Simulation summary

formula & case & theory & remark & result \\
\hline
amorphous Si3N4 with 4.3 NH2 and 4.3 NH per nm² & reaction N-[C3H7Cl2Si]* + HfCp(NMe2)3 → N-Hf(C5H5)(NMe2)2* + [C3H7Cl2Si]NMe2 (HfCp(NMe2)3 = (cyclopentadienyl)tris(dimethylamido)hafnium) at a full inhibitor layer of trichloro(propyl)silane (bound by Si(nPr)Cl3 + H* → SiC3H7Cl2* + HCl; 2.6 per nm²), less one molecule per cell,, 1.16 nm² cell, gas at 10 Pa & transition-state theory on rev-vdW-DF2//r²SCAN+rVV10 & not checked against measurements; from a constrained structure, not a true saddle; its edge-sharing tetrahedra may be unusually reactive; one patch of a glass that a learned potential made; the final products' energy is unknown; the slab has a lower form; with estimated vibrations & log10(r$_{net}$ / s⁻¹) per site at 150 °C, competing reactions neglected -46.3; log10(r$_{net}$ / s⁻¹) per site at 250 °C, competing reactions neglected -38.8; log10(r$_{net}$ / s⁻¹) per site at 350 °C, competing reactions neglected -33.6 \\
clean (110) surface of molybdenum & reaction PhNMe2 → C8H10N* + H* (by C-H scission; PhNMe2 = N,N-dimethylaniline), 1.12 nm² surface unit cell, gas-phase pressure of 10 Pa & transition-state theory on rev-vdW-DF2//r²SCAN+rVV10 & this method missed its lab check on sticking probabilities & log10(r$_{net}$ / s⁻¹) per site at 150 °C, competing reactions neglected 4.2; log10(r$_{net}$ / s⁻¹) per site at 250 °C, competing reactions neglected 4.3; log10(r$_{net}$ / s⁻¹) per site at 350 °C, competing reactions neglected 4.3; log10(r$_{net}$ / s⁻¹) per site at 450 °C, competing reactions neglected 4.3 \\
clean (111) surface of copper & reaction [C2H3O2]* + MoCl5 → Cl* + [C2H3O2]MoCl4* at a full inhibitor layer of acetic acid (bound by AcOH → C2H3O2* + ½ H2; 6.7 per nm²), less one molecule per cell,, 1.48 nm² surface unit cell, gas-phase pressure of 10 Pa & transition-state theory on optB88-vdW//r²SCAN+rVV10 & not checked against measurements; from a constrained structure, not a true saddle; the adsorbed precursor is ionized, so this holds only at about one per cell; the product can fall back, so it assumes a further step that takes 1 s; the rate leaves out the wait in a deeper state, so may be far too fast; the top may be a constrained point on the way into the layer; with estimated vibrations & log10(r$_{net}$ / s⁻¹) per site at 250 °C, competing reactions neglected 1.4; log10(r$_{net}$ / s⁻¹) per site at 400 °C, competing reactions neglected -1.9; log10(r$_{net}$ / s⁻¹) per site at 550 °C, competing reactions neglected -4.0 \\
Si(100)-(2×1), with one H on each dimer atom & reaction MoOF4 → MoOF4* (in which the surface's Si-H bond parts), 1.18 nm² cell, gas at 10 Pa & transition-state theory on HSE06-D3(BJ)//r²SCAN+rVV10 & r2SCAN+rVV10 missed its lab check on sticking probabilities; a higher saddle may lie on the way; a spin crossing wasn't calculated; an electron probably moves on adsorption; its electronic state is in doubt; other bonds change too; the path was followed in a higher electronic state; with estimated vibrations & log10(r$_{net}$ / s⁻¹) per site at 150 °C, competing reactions neglected -8.8; log10(r$_{net}$ / s⁻¹) per site at 250 °C, competing reactions neglected -7.0; log10(r$_{net}$ / s⁻¹) per site at 350 °C, competing reactions neglected -5.7; log10(r$_{net}$ / s⁻¹) per site at 450 °C, competing reactions neglected -4.8 \\
clean (0001) surface of ruthenium & reaction Hf(NEtMe)4 → C12H31HfN4* + H* (by C-H scission; Hf(NEtMe)4 = tetrakis(ethylmethylamido)hafnium) at a full inhibitor layer of trimethoxy(propyl)silane (bound by Si(nPr)(OMe)3 → SiC6H15O3* + ½ H2; 1.9 per nm²), 1.57 nm² surface unit cell, gas-phase pressure of 10 Pa & transition-state theory on r²SCAN+rVV10 & not checked against measurements; an unconfirmed saddle; assumes that the H is carried off; the inhibitors move aside, over an unknown barrier; with estimated vibrations & log10(r$_{net}$ / s⁻¹) per site at 150 °C, competing reactions neglected -7.6; log10(r$_{net}$ / s⁻¹) per site at 250 °C, competing reactions neglected -7.5; log10(r$_{net}$ / s⁻¹) per site at 350 °C, competing reactions neglected -7.4 \\
non-crystalline Al$_{2}$O$_{3}$ with 7.2 surface OH groups per square nanometer & reaction SiH2Cl2 → SiH2Cl* + Cl*, 1.11 nm² surface unit cell, gas-phase pressure of 10 Pa & transition-state theory on r²SCAN+rVV10 & this method missed its lab check on sticking probabilities; a product has no bond to the surface, and might desorb; includes a surface proton's move; one patch of a glass that a learned potential made; other bonds change too; the product can fall back, so it assumes a further step that takes 1 s; the slab has a lower form; with estimated vibrations & log10(r$_{net}$ / s⁻¹) per site at 150 °C, competing reactions neglected -2.9; log10(r$_{net}$ / s⁻¹) per site at 250 °C, competing reactions neglected -5.0; log10(r$_{net}$ / s⁻¹) per site at 350 °C, competing reactions neglected -6.4; log10(r$_{net}$ / s⁻¹) per site at 450 °C, competing reactions neglected -7.4 \\
amorphous SiO2 with 4.1 OH per nm² & reaction O-H* + MoCl5 → O-MoCl4* + HCl at a full inhibitor layer of bis(dimethylamino)dimethylsilane (bound by SiMe2(NMe2)2 + H* → SiC4H12N* + C2H7N; 2.1 per nm²), less one molecule per cell,, 1.45 nm² cell, gas at 10 Pa & transition-state theory on HSE06-D3(BJ)//r²SCAN+rVV10 & not checked against measurements; one patch of a glass that a learned potential made; the reference layer relaxed to a lower form; the slab has a lower form; with estimated vibrations & log10(r$_{net}$ / s⁻¹) per site at 250 °C, competing reactions neglected -1.1; log10(r$_{net}$ / s⁻¹) per site at 400 °C, competing reactions neglected -1.0; log10(r$_{net}$ / s⁻¹) per site at 550 °C, competing reactions neglected -0.9 \\
W(110) with a (2×1) overlayer of 0.5 ML O in threefold hollow sites & reaction Hf(NEtMe)4 → Hf(NEtMe)3* + NEtMe* (Hf(NEtMe)4 = tetrakis(ethylmethylamido)hafnium), 1.13 nm² surface unit cell, gas-phase pressure of 10 Pa & transition-state theory on r²SCAN+rVV10 & this method missed its lab check on sticking probabilities; crowded by its periodic images; the product can fall back, so it assumes a further step that takes 1 s & log10(r$_{net}$ / s⁻¹) per site at 150 °C, competing reactions neglected 4.1; log10(r$_{net}$ / s⁻¹) per site at 250 °C, competing reactions neglected 4.1; log10(r$_{net}$ / s⁻¹) per site at 350 °C, competing reactions neglected 4.0; log10(r$_{net}$ / s⁻¹) per site at 450 °C, competing reactions neglected 3.5 \\